Computed values

formula  functional  nearest-neighbor distance from adsorbate Ir to surface Ir [angstrom]  d_max(Ir-C) within the adsorbate [angstrom]  C–H bond distance in the adsorbate [angstrom]  C–C bond length in the adsorbate [angstrom]
Ir(C2H4) adsorbate on Ir(211)  rev-vdW-DF2  2.56  2.15  1.09  1.43